- VGeO4 (space group P-421m), 2 + 2 superlattice: SevenNet-0 (machine-learned potential) bulk modulus 210 GPa
- HfKLaO₆Sn (space group P4/mmm), superlattice with 2/2 periodicity: MACE-MPA-0+D3(BJ) (machine-learned potential) bulk modulus 165 GPa
- InGaPAs (space group Pmm2), 3 + 3 superlattice: GGA-PBEsol bulk modulus 68 GPa
- Hf₂PdZn (space group P4/mmm): MACE-MPA-0 (machine-learned potential) bulk modulus 117 GPa
- GaZnSb (space group F-43m): GGA-PBEsol bulk modulus 55 GPa
- AuBaBi (space group P6₃/mmc): PET-OMAD-S (machine-learned potential) bulk modulus 41 GPa
- Mo₂S₂SeTe (space group R3m), superlattice with 1/1 periodicity: PBE+D3(BJ) bulk modulus 60 GPa
- Zn2Cd2S2TeSe (space group Fmm2), 1 + 1 superlattice: PET-OMAD-S (machine-learned potential) bulk modulus 57 GPa
- AgAuBa₂Bi₂ (space group P3̄m1), superlattice with 2/2 periodicity: GGA-PBE bulk modulus 36 GPa
- ZrTaW (space group Imma): EAM (force field) bulk modulus 183 GPa
- Cl₂KRb (space group P4/mmm), superlattice with 2/2 periodicity: GGA-PBE bulk modulus 18 GPa [measured: K0.5Rb0.5Cl (alloy, rock salt, Fm-3m): bulk modulus 16.9 GPa (300 K, adiabatic, from single-crystal constants, resonance)]
- ScSi₂V (space group Pmn2₁): PET-OMAD-S (machine-learned potential) bulk modulus 134 GPa
- GeSSe (space group P3m1): DFT-LDA bulk modulus 48 GPa
- Hg₂SSe₂TeZn₂ (space group P3m1), superlattice with 3/3 periodicity: SevenNet-l3i5 (machine-learned potential) bulk modulus 45 GPa
- Fe4Sb2TeSe (space group P-6m2), 1 + 1 superlattice: MACE-MPA-0 (machine-learned potential) bulk modulus 73 GPa
- CdMgO₂ (space group P4̄m2): MACE-MPA-0 (machine-learned potential) bulk modulus 96 GPa
- Nb₃Sb₂Ta₃ (space group R32), superlattice with 1/1 periodicity: PET-OMat-S (machine-learned potential) bulk modulus 165 GPa
- Ag₂As₂EuSr (space group P3̄m1): PET-OMat-S (machine-learned potential) bulk modulus 50 GPa
- CdPb₃Se₂Te₂ (space group Cm), superlattice with 1/1 periodicity: MACE-MPA-0 (machine-learned potential) bulk modulus 39 GPa
- GePdPtSi (space group Pc), superlattice with 2/2 periodicity: MACE-MPA-0 (machine-learned potential) bulk modulus 143 GPa
- Al₂CuNi₂RuTi₂ (space group P4mm), superlattice with 1/1 periodicity: PET-OMat-S (machine-learned potential) bulk modulus 156 GPa
- Hf2SiGeO8 (space group I-4): SevenNet-l3i5 (machine-learned potential) bulk modulus 226 GPa
- AsGa₂Sb (space group P4̄m2), superlattice with 3/3 periodicity: GGA-PBEsol bulk modulus 56 GPa
- Cu₂PdSn (space group Pmn2₁): PET-OMat-S (machine-learned potential) bulk modulus 122 GPa
- CoNiPd (space group P3m1): PET-OMat-S (machine-learned potential) bulk modulus 182 GPa
- Al2PAs (space group R3m): MACE-MPA-0 (machine-learned potential) bulk modulus 91 GPa
- Th2SiGeTe2 (space group P4/mmm), 1 + 1 superlattice: GGA-PBEsol bulk modulus 85 GPa
- CCr₂N₃Ti₂ (space group Cmmm), superlattice with 1/1 periodicity: MACE-MPA-0 (machine-learned potential) bulk modulus 227 GPa
- GaP (gallium phosphide): GGA-PBE bulk modulus 77 GPa [measured: bulk modulus 88.3 GPa]
- AsNbPTa (space group Pmm2), superlattice with 2/2 periodicity: SevenNet-0 (machine-learned potential) bulk modulus 169 GPa
- PdSi₂Zr (space group Pmn2₁): PET-OMAD-S (machine-learned potential) bulk modulus 151 GPa
- C₂FeMnO₆ (space group R3̄), superlattice with 1/1 periodicity: CHGNet 0.3.0 (machine-learned potential) (remark: not the ground state) bulk modulus 78 GPa